We ran HSE06 on r2SCAN geometries on a Ga atom (neighbours O at 1.86, 1.92, 1.93 and 2.07 Å; H at 1.62 Å; nearest metal Ga at 2.95 Å; 1.62 Å from the defect) at an O vacancy holding one H (charge +1; as H on metal; the missing O was bonded to 3 Ga; nearest metals Ga at 1.7 Å, Ga at 2.0 Å, Ga at 2.0 Å, Ga at 2.9 Å and Ga at 3.1 Å) in Ga₂O₃ (amorphous) (remark: such values missed their lab check; a learned potential made the glass) and found that its quadrupole coupling C_Q of ⁷¹Ga is -13.6 MHz and its field-gradient asymmetry η is 0.45.
We ran HSE06 on r2SCAN geometries on a Ga atom (bonded to 4 O at 1.78 to 1.87 Å) in non-crystalline InGaZnO₄ formed by cooling at 270 kelvin per picosecond (quenched structure 7, no defects) (remark: such values missed their lab check; a learned potential made the glass) and found that its quadrupole coupling C_Q of ⁷¹Ga is 17.7 MHz.